Simulation summary

formula & space group & theory & width of the energy range where the principal components of Re ε differ in sign [eV] & average imaginary part of the interband relative permittivity (800–2500 nm) \\
\hline
In3Ga2Sn3 & Immm & r2SCAN & 0.00 & 74 \\